Simulation summary

Sc4As3S (Cmmm), fixed Sc4P3S cell
functional: DFT (PBEsol)
DOS near EF (about ±0.2 eV): 0.219 states/eV per atom

Ba2HfNbO6 (Fm-3m), (111) plane strained biaxially by +3%
functional: TASK
DOS near EF (about ±0.2 eV): 0.274 states/eV per atom